With HSE, we obtain for Mn on the Ga site complexed with Cd on the Ga site (Mn_Ga–Cd_Ga) in wurtzite gallium(III) nitride [P6₃mc, hexagonal] (charge 0, spin 3/2, about Cs symmetry, nucleus: Ga with 4 N at 1.93 to 1.96 Å, 3.21 Å from the atom with the most spin, mean of 2 alike) a CQ(⁶⁹Ga) of 14.1 MHz, a quadrupole asymmetry parameter of 0.73, a Voronoi spin population of the atom of 0.011 electrons, a PAW-sphere s spin population of the atom of 0.005 electrons, a spin-up minus spin-down p occupation in the atom's PAW sphere of 0.009 electrons and a d-orbital spin population in the atom's PAW sphere of -0.001 electrons.

With r²SCAN, we obtain for an O atom (bonded to 1 In and 2 Ga; 3.51 Å from the defect) at interstitial H (charge +1; as a hydroxyl; nearest metals In at 2.7 Å, In at 2.7 Å, In at 2.8 Å, Ga at 3.0 Å and Ga at 3.4 Å) in amorphous In-Ga oxide (In:Ga = 1:1) (remark: such values missed their lab check; a learned potential made the glass; the sign means little, as η is near 1) a ¹⁷O quadrupolar coupling constant C_Q of 4.25 MHz and a η (EFG) of 0.98.

With optB88-vdW on rev-vdW-DF2 geometries, we obtain for an ordered monolayer of the carboxylic acid C7HF5O2 (R-COOH → RCOO* + ½ H2, R = pentafluorophenyl) on unfunctionalized RuAl(110) (remark: not checked against measurements; r2SCAN+rVV10's magnetism here may be an artefact; a small difference, which magnifies errors) a differential reaction energy per molecule from 2.66 to 3.19 molecules/nm² (negative = favorable) of -2.9 eV and a differential reaction energy per molecule from 3.19 to 3.99 molecules/nm² (negative = favorable) of -2.5 eV.

With r²SCAN, we obtain for N on the Al site (N_Al) in w-aluminium nitride (charge +1, Cs symmetry, atom: the defect's N, with 3 N as neighbours) an Einstein frequency along the stiffest axis (all other atoms fixed) of 664 cm⁻¹, a ν̃_E (intermediate-stiffness axis, all other atoms fixed) of 651 cm⁻¹ and an Einstein wavenumber along the softest principal axis (all other atoms fixed) of 464 cm⁻¹.